First-principles data

V<sub>5</sub>CrGe<sub>2</sub> in No. 115 was studied in r²SCAN, where its volume scaling exponent of the magnetic moment equals 7.54 and its bulk modulus B equals 173 GPa.
BaCaAl in I4mm was studied in r²SCAN, where its imaginary part of the dielectric constant due to interband transitions at 3 eV equals 6.2 and its imaginary part of the dielectric constant due to interband transitions at 5 eV equals 3.3.
Within r2SCAN + SOC, CuFeCr<sub>4</sub>Se<sub>4</sub>S<sub>4</sub> in No. 216 is found to have a spin magnetization μ₀M of 0.31 T.
Within r²SCAN, YCu<sub>3</sub>Pt<sub>4</sub>O<sub>12</sub> in No. 204 is found to have a N(E<sub>F</sub>) including spin-orbit coupling of 0.29 per eV per atom and an atomization energy per atom with SOC of 4.55 eV per atom.
SrZnGe<sub>3</sub> in No. 107 was studied in r²SCAN, where its shear modulus equals 22.7 GPa, its modulus of elasticity equals 60.6 GPa, its Poisson's ratio ν equals 0.34, its crystal density equals 5.75 g/cc, its bulk modulus B equals 61.3 GPa and its elastic anisotropy index Aᵁ equals 2.8.
RbGa<sub>3</sub> in No. 119 was studied in r²SCAN, where its calculated lowest direct bandgap equals 0.60 eV.
Cu<sub>6</sub>BeSnS<sub>8</sub> in No. 216 was studied in r²SCAN, where its volume per atom equals 17.8 Å³ per atom.
Within r²SCAN, Fe<sub>2</sub>IrPd<sub>2</sub>Pt<sub>2</sub> in No. 12 is found to have a magnitude of the Fe spin magnetic moment with spin-orbit coupling of 3.41 μ_B, a magnitude of the Ir spin magnetic moment with spin-orbit coupling of 0.67 μ_B, a magnitude of the Pd spin magnetic moment with spin-orbit coupling of 0.27 μ_B, a magnitude of the Pt spin magnetic moment with spin-orbit coupling of 0.33 μ_B and a net spin magnetisation including spin-orbit coupling of 8.44 μB per formula unit.
Mg<sub>2</sub>O(SO<sub>4</sub>) in No. 12 was studied in r²SCAN, where its effective electron mass in the b direction equals 0.49 m_0, its effective electron mass at 6° to the a direction equals 0.51 m_0 and its electron effective mass at 6° from c* equals 0.54 m_0.
Ta3VGa2C2 in P3m1 was studied in r²SCAN, where its N_5d(E<sub>F</sub>) of Ta in states/(eV·Ta atom) equals 0.53, its N_3d(E<sub>F</sub>) of V in states/(eV·V atom) equals 1.01, its N_4s(E<sub>F</sub>) of Ga in states/(eV·Ga atom) equals 0.006, its N_4p(E<sub>F</sub>) of Ga in states/(eV·Ga atom) equals 0.12 and its N_2p(E<sub>F</sub>) of C in states/(eV·C atom) equals 0.058.
CuMo<sub>6</sub>Te<sub>6</sub> in No. 12 was studied in r2SCAN+rVV10, where its N_3d(E<sub>F</sub>) of Cu in states/(eV·Cu atom) equals 0.34, its N_4d(E<sub>F</sub>) of Mo in states/(eV·Mo atom) equals 0.24, its N_5s(E<sub>F</sub>) of Te in states/(eV·Te atom) equals 0.005 and its N_5p(E<sub>F</sub>) of Te in states/(eV·Te atom) equals 0.38.
Within r²SCAN, VRhIrPt in No. 47 is found to have an unscreened Drude plasma energy of 5.79 eV, a smallest principal Drude plasma energy ħω_p of 5.70 eV, a plasmonic FOM (−Re ε/Im ε) at 633 nm of 0.02, a solar absorptance of an opaque sample of 32 %, a VLT (10 nm film) of 7 % and a hyperbolic bandwidth of 0.00 eV.
CH<sub>5</sub>NaO<sub>6</sub>P<sub>2</sub> in No. 14 was studied in r2SCAN+rVV10, where its C<sub>44</sub> equals 19.2 GPa, its C<sub>55</sub> equals 27.1 GPa, its C<sub>66</sub> equals 19.1 GPa, its C<sub>15</sub> equals 17.6 GPa, its C<sub>25</sub> equals -0.4 GPa and its C<sub>35</sub> equals 9.7 GPa.
Within r2SCAN+rVV10, Ba2SrGa2As4 in C2/m is found to have a shear modulus of 23.8 GPa, a modulus of elasticity of 60.4 GPa, a Poisson's ratio ν of 0.27, a crystal density of 5.31 g/cc, a bulk modulus B of 42.8 GPa and an elastic anisotropy index Aᵁ of 0.46.
TaPdGa in No. 107 was studied in r²SCAN, where its electron occupation of the 5d subshell per tantalum atom equals 4.0, its barycentre of the filled part of the Ta 5d band referenced to the Fermi energy equals -2.51 eV, its electron occupation of the 4d subshell per palladium atom equals 9.2, its barycentre of the filled part of the Pd 4d band referenced to the Fermi energy equals -3.90 eV, its electron occupation of the 4s subshell per gallium atom equals 1.0 and its barycentre of the filled part of the Ga 4s band referenced to the Fermi energy equals -7.67 eV.
Within r²SCAN, Sr<sub>2</sub>YPt<sub>4</sub>Ga<sub>3</sub> in No. 115 is found to have a N_4d(E<sub>F</sub>) of Sr in states/(eV·Sr atom) of 0.44, a N_4d(E<sub>F</sub>) of Y in states/(eV·Y atom) of 0.68, a N_5d(E<sub>F</sub>) of Pt in states/(eV·Pt atom) of 0.36, a N_4s(E<sub>F</sub>) of Ga in states/(eV·Ga atom) of 0.049 and a N_4p(E<sub>F</sub>) of Ga in states/(eV·Ga atom) of 0.52.
Within r²SCAN, CaY<sub>5</sub>Se<sub>6</sub> in No. 12 is found to have a ρλ figure of merit along the worst transport axis of 20.5 ×10⁻¹⁶ Ω m².
Within r²SCAN, AgAl<sub>2</sub> in No. 156 is found to have a volume per atom of 16.4 Å³ per atom.
Within r2SCAN+rVV10 shifted to the HSE06 gap, C16H14N2O10 in P-1 is found to have a static index of refraction (electronic only) of 1.80, a high-frequency relative permittivity of 3.24, a RI at 589 nm of 1.88, a double refraction at long wavelengths of 0.488, a 589 nm birefringence of 0.620 and an Abbe number V<sub>d</sub> of 12.
RbCO<sub>3</sub> in No. 15 was studied in HSE, where its calculated bandgap equals 6.81 eV.
Within r²SCAN, YPtAl<sub>5</sub> in No. 123 is found to have an imaginary part of the dielectric constant due to interband transitions at 0.5 eV of 15, an imaginary part of the dielectric constant due to interband transitions at 0.75 eV of 15, an imaginary part of the dielectric constant due to interband transitions at 1 eV of 20, an imaginary part of the dielectric constant due to interband transitions at 1.25 eV of 24, an imaginary part of the dielectric constant due to interband transitions at 1.5 eV of 22 and an imaginary part of the dielectric constant due to interband transitions at 2 eV of 20.
Within r²SCAN, La<sub>2</sub>AuO<sub>4</sub> in No. 64 is found to have an electron occupation of the 5d subshell per lanthanum atom of 1.2, a barycentre of the filled part of the La 5d band referenced to the Fermi energy of -3.41 eV, an electron occupation of the 4f subshell per lanthanum atom of 0.2, a barycentre of the filled part of the La 4f band referenced to the Fermi energy of -2.51 eV, an electron occupation of the 5d subshell per gold atom of 9.2 and a barycentre of the filled part of the Au 5d band referenced to the Fermi energy of -4.32 eV.
SrCo2Br6 in C2/c was studied in r2SCAN+U+rVV10, where its magnitude of the Co quadrupole coupling constant equals 30.4 MHz and its max. NQR freq. (Co) equals 6.40 MHz.
Within r²SCAN, Ba6PdPtAu in P-31c is found to have a C<sub>11</sub> of 33.8 GPa, a C<sub>12</sub> of 14.8 GPa, a C<sub>13</sub> of 13.5 GPa, a C<sub>33</sub> of 32.1 GPa, a C<sub>44</sub> of 9.6 GPa and a C<sub>15</sub> of 0.3 GPa.